Calculated properties

We ran DFT-r2SCAN on monoclinic GeSe2Sr (P2_1/c) (temperature: 300, grain: 20) and found that its lattice thermal conductivity along c at 300 K by the Boltzmann equation in r2SCAN is 1.03 W/(m K).

When α-disodium disilicate (temperature: 300) is calculated with DFT-r2SCAN, the lattice thermal conductivity along c at 300 K by the Boltzmann equation in r2SCAN is 2.52 W/(m K).

We ran DFT-r2SCAN on CdZn4Te5 (I-4) (temperature: 300) and found that its lattice thermal conductivity along c at 300 K by the Boltzmann equation in r2SCAN is 7.61 W/(m K).

When tetragonal AgAlCdTe3 (I-42d) (temperature: 300) is calculated with DFT-r2SCAN, the lattice thermal conductivity along c at 300 K by the Boltzmann equation in r2SCAN is 1.63 W/(m K).

When Mg3ZnS4 (Pmn21) (temperature: 300) is calculated with r²SCAN+rVV10, the lattice thermal conductivity along c at 300 K by the Boltzmann equation in r2SCAN is 14.44 W/(m K).

We ran DFT-r2SCAN on orthorhombic BeMgS2 (Pna2_1) (temperature: 300, grain: 20) and found that its lattice thermal conductivity along c at 300 K by the Boltzmann equation in r2SCAN is 18.16 W/(m K).

When BaZn2O3 (Pna21) (temperature: 300) is calculated with DFT-r2SCAN, the lattice thermal conductivity along c at 300 K by the Boltzmann equation in r2SCAN is 2.55 W/(m K).

When monoclinic Au2MgO4Pt (C2/m) (temperature: 300, grain: 20) is calculated with DFT-r2SCAN, the lattice thermal conductivity along c at 300 K by the Boltzmann equation in r2SCAN is 11.82 W/(m K).